Simulation summary

hocartite (SnFeAg2S4) was studied in r2SCAN shifted to the HSE06 gap, where its refractive index at long wavelengths equals 2.65, its electronic permittivity equals 7.01, its refractive index at 589 nm equals 3.11, its birefringence at long wavelengths equals 0.023, its birefringence at 589 nm equals 0.367 and its onset of direct absorption at 1 per μm equals 1.71 eV.